First-principles data

DFT-LDA gives 2H-PbI2 (-3.6% equibiaxial strain in (0001)) a calculated energy gap of 2.07 eV. As measured, unstrained PbI2 (P-3m1) has a band gap of 2.4 eV (approximate).

HSE06@PBE predicts that hexagonal K2Be2AsSb in P-6m2, #187 has a calculated lowest direct band-gap energy E_dir of 1.317 eV.

GW (G0W0@LDA) gives Al3P2As in P3m1 (-1.2% uniaxial strain along [0001]) a calculated lowest direct band-gap energy E_dir of 2.763 eV.

DFT (PBE) gives tetragonal Sr2CuWO6 in I4/m, #87 (remark: doubtful) a net spin moment of 0.09 μ_B/atom.